First-principles data

When BiSb3Sn4O14 [R-3m] is calculated with LAK (remark: doubtful: it includes the strain energy of another functional's geometry), the ΔH_mix relative to Bi2Sn2O7 (Fd-3m) and Sb2Sn2O7 (Fd-3m) is -1.541 meV per atom.